Compound	Symmetry	System	Theory	Calculated smallest valence-to-conduction band gap at the same k-point [eV]	experiment
InAl2P3	Imm2	at 1 GPa	PBEsol+D3(BJ)	1.542	-
zinc-blende GaSb	F-43m	at 1.5 GPa	HSE06	1.024	GaSb (F-43m) at ambient pressure: band gap 0.67 eV (298 K)